Simulation summary

Calculations on α-Ga2O3:Sb (R-3c) with Sb_Ga on 3.12% of Ga sites, 1.3×10²¹ cm⁻³ (periodic array of neutral dopants, at the undoped r2SCAN lattice, no spin-orbit coupling) with LAK on r2SCAN geometries (remark: not checked against measurements) yield a mean energy of the Sb p level in the conduction band (above the valence band edge) of 6.87 eV, a bottom of the Sb p level in the conduction band (above the valence band edge) of 6.56 eV, a top of the Sb p level in the conduction band (above the valence band edge) of 7.15 eV, a filling of the Sb p level in the conduction band of 0.0 % and a share on Sb of the Sb p level in the conduction band of 30 %.